Computed values

According to r2SCAN molecular dynamics, a recoiling N atom in trisilicon tetranitride (β-Si₃N₄-type cell of 182 atoms at 0 K, single simulation with 17.2 eV transferred to an atom on a triad axis and bound to 3 Si atoms, momentum transfer ∥ [-0.01 0.26 -0.26 -1], 64° from the direction toward a bonded atom, along a line at a perpendicular distance of 1.5 Å from the N atom 2.4 Å in front) has a distance of the struck atom from its site (at 27.96 fs) of 2.33 Å, a distance of the struck atom from its site (at 40.49 fs) of 2.69 Å, a distance of the struck atom from its site (at 60.24 fs) of 2.76 Å, a distance of the struck atom from its site (at 86.89 fs) of 2.73 Å, a distance of the struck atom from its site (at 132.51 fs) of 2.80 Å and a distance of the struck atom from its site (at 195.66 fs) of 3.01 Å. At the transition-state theory on ωB97M-V//r2SCAN+rVV10 level, bis(cyclopentadienyl)dihydridomolybdenum adsorbed on amorphous SiO₂ with 4.1 OH/nm² (A = 1.45 nm² per cell) (remark: not checked against measurements; one patch of a glass that a learned potential made; the slab has a lower form) shows a Arrhenius activation energy of molecular desorption (250 °C) of 1.19 eV, a log10 of the rate constant of molecular desorption in s⁻¹ (150 °C) of 3.2, a log10 of the rate constant of molecular desorption in s⁻¹ (250 °C) of 5.9, a log10 of the rate constant of molecular desorption in s⁻¹ (350 °C) of 7.7 and a log10 of the rate constant of molecular desorption in s⁻¹ (450 °C) of 9.0. At the transition-state theory on r2SCAN+rVV10 level, the reaction O-H* + HfCl4 → O-HfCl3* + HCl at a full inhibitor layer of bis(dimethylamino)dimethylsilane (bound by SiMe2(NMe2)2 + H* → SiC4H12N* + C2H7N; 1.7 per nm²) on amorphous HfO2 with 6.7 OH per nm² (1.19 nm² cell, gas at 10 Pa) (remark: not checked against measurements; one patch of a glass that a learned potential made; other bonds change too; with estimated vibrations) shows a log10 of the net rate per site in s⁻¹, ignoring competing reactions (150 °C) of -4.2, a log10 of the net rate per site in s⁻¹, ignoring competing reactions (250 °C) of -0.9 and a log10 of the net rate per site in s⁻¹, ignoring competing reactions (350 °C) of 1.3. At the HSE06-D3(BJ)//r2SCAN+rVV10 with a ωB97M-V cluster correction level, the etch step (*Si)2Si(OH)2 + H2O(g) + H2O(g) → (*Si)Si(OH)3 + *SiH + H2O(g) (H2O breaking the Si-Si back bond, with a second H2O as the proton's relay; once the site has reacted with 1 H2O) on Si(100)-(2×1) passivated with one H per dimer atom (two per dimer) (surface area of 1.18 nm² per cell) (remark: not checked against measurements) shows a co-adsorption energy of both molecules before reaction (negative if bound) of -0.97 eV, a reaction energy (from the separated reactants to the separated products) of -0.96 eV, a reaction energy (from the separated reactants to the adsorbed products, before desorption) of -1.21 eV and a desorption energy of the gaseous product of 0.25 eV. At the DFT-r2SCAN level, an O atom (bonded to 1 Ga and 2 Zn; 2.96 Å from the defect) at an O vacancy holding one H (charge -1; as H on metal; the missing O was bonded to 3 In and 1 Zn; nearest metals Zn at 1.6 Å, In at 1.9 Å, In at 2.4 Å, In at 2.4 Å and Ga at 3.5 Å) in amorphous InGaZnO4 (remark: such values missed their lab check; a learned potential made the glass; metals trap two of the electrons, and in HSE06 such forms are almost never as stable as charge +1) shows a quadrupole coupling C_Q of ¹⁷O of 5.31 MHz and a field-gradient asymmetry η of 0.38. According to ωB97M(2)//PBE0-D3(BJ), the gas-phase reaction Zr(NMe2)3(SMe) → Zr(NMe2)3 + SMe (remark: not checked against measurements) has a bond dissociation enthalpy at 298 K of 374.1 kJ/mol. According to ωB97M-V//ωB97X-D3(BJ), removal of one neutral hydrogen atom from H₂NO⁺ in vacuum to leave HNO⁺ (remark: not checked against measurements) has a dissociation energy at 0 K of 3.70 eV. According to rev-vdW-DF2//r2SCAN+rVV10, the reaction Si(nBu)(OH)3 → C4H11O3Si* + H* (by C-H scission; Si(nBu)(OH)3 = butyltrihydroxysilane) on W (110), bare (A = 1.13 nm² per cell) (remark: r2SCAN+rVV10 missed its lab check on barriers; crowded by its periodic images; the adsorbed molecule has a nearly broken bond) has an activation barrier (from the adsorbed state) of 0.84 eV. According to r2SCAN+rVV10, a slab model of the orthorhombic Pca21 ZrO₂ (101) surface (free-standing, 8 cation layers) (c-axis polarization, 3 H₂O added to each side of the slab, in-plane cell area 37 Å²) (remark: not checked against measurements; it may have no barrier to the lower form; only metastable) has a mean cation Bader charge in cation layer 1 (counted from the polarization's positive face) of 2.70 e, a mean cation Bader charge in cation layer 2 (counted from the polarization's positive face) of 2.67 e, a mean cation Bader charge in cation layer 3 (counted from the polarization's positive face) of 2.69 e, a mean cation Bader charge in cation layer 4 (counted from the polarization's positive face) of 2.68 e, a mean cation Bader charge in cation layer 5 (counted from the polarization's positive face) of 2.69 e and a mean cation Bader charge in cation layer 6 (counted from the polarization's positive face) of 2.68 e. At the r2SCAN with HSE06 band edges level, Ni on Si's site in 4H-SiC (P63mc) (on the 2b site with 4 C neighbours at a mean 1.89 Å, with the pure elements as reservoirs) (remark: not checked against measurements) shows a formation energy with Fermi level in mid gap of 4.07 eV and a most stable charge with Fermi level in mid gap of -1 e. According to rev-vdW-DF2, Ru(CH2C(CH)CH2)(CO)3 adsorbed on Ru/Si-terminated CsCl-type RuSi(110) has a longest C-O bond length within the adsorbate of 1.18 Å. According to RPBE, the Σ51 (551)[1-10] symmetric tilt grain boundary in bcc Mo (remark: the same calculation in r2SCAN missed its lab check) has a grain boundary energy of 1.608 J/m². According to transition-state theory on optB88-vdW//r2SCAN+rVV10, the reaction [C5H6O2]H* + Hf(NMe2)4 → [C5H6O2]Hf(NMe2)3* + HNMe2 (Hf(NMe2)4 = tetrakis(dimethylamido)hafnium) at a full inhibitor layer of acetylacetone (enol) (bound by Hacac → C5H7O2* + ½ H2; 2.5 per nm²), less one molecule per cell, on Ru (0001), bare (1.57 nm² slab cell, gas phase at 10 Pa) (remark: not checked against measurements; a higher saddle may lie on the way; an unconfirmed saddle; the separated products may be too high; with estimated vibrations) has a log10 of the net rate per site in s⁻¹, ignoring competing reactions (150 °C) of 4.1, a log10 of the net rate per site in s⁻¹, ignoring competing reactions (250 °C) of 2.7 and a log10 of the net rate per site in s⁻¹, ignoring competing reactions (350 °C) of 1.2. At the optB88-vdW//rev-vdW-DF2 level, Ta(HBr)NBr₃* decomposition to TaNBr₃* and HBr* over the N-terminated (101̄1) facet of epsilon-TaN (remark: the same calculation in rev-vdW-DF2 missed its lab check; the saddle has no imaginary mode on a rigid slab) shows an activation barrier from the adsorbed reactant of 0.58 eV. According to PBEsol on rescaled r2SCAN geometries, cleavage through a sheet of As on Cu sites in the (111) plane of copper (Fm3̄m) (arsenic sheet concentration 4.52/nm², equivalent to 1 in every 4 primitive planar cells, neutral supercell, split at an interlayer distance of 2.06 Å) (remark: not checked against measurements) has a change in the rigid work of separation per As atom (from the pure crystal's) of -1.10 eV, a peak traction (in rigid separation, estimated at r2SCAN's peak opening) of 18.6 GPa and a relative change in the peak traction (from the pure crystal's, estimated at r2SCAN's peak opening) of -21.8 %. At the B3LYP-D4/C-PCM level, the second transition state in the aqueous cleavage of the Si-O bond of Si(SiH3)3-OH (a cluster model of silicon) by HF (3 further explicit waters, etchant at 1 mol/L, associative path; at this point: Si-O breaks and 2 H transfers) shows a Si-O distance (bond to the leaving group) of 1.903 Å and a magnitude of the imaginary frequency of 342 cm-1. At the LAK + Boltzmann transport with a constant mean free path level, NbBe₁₂ (I4/mmm) (relaxed using the r2SCAN functional) (remark: not checked against measurements) shows a transverse orbital magnetoresistance Δρ/ρ (averaged over three axes, with field times mean free path at 100 T nm) of 2.3 %, a transverse orbital magnetoresistance Δρ/ρ (averaged over three axes, with field times mean free path at 1000 T nm) of 49 %, a longitudinal orbital magnetoresistance Δρ/ρ (averaged over three axes, with field times mean free path at 100 T nm) of 1.2 % and a longitudinal orbital magnetoresistance Δρ/ρ (averaged over three axes, with field times mean free path at 1000 T nm) of 24 %. At the scalar-relativistic r2SCAN level, the manganese–copper neutral-atom pair in isolation (energetically most favorable electronic state identified) shows a highest occupied orbital energy (1.2 Å apart) of -3.99 eV, a highest occupied orbital energy (1.3 Å apart) of -3.89 eV, a highest occupied orbital energy (1.4 Å apart) of -3.79 eV, a highest occupied orbital energy (1.5 Å apart) of -3.86 eV, a highest occupied orbital energy (1.6 Å apart) of -3.92 eV and a highest occupied orbital energy (1.8 Å apart) of -4.03 eV.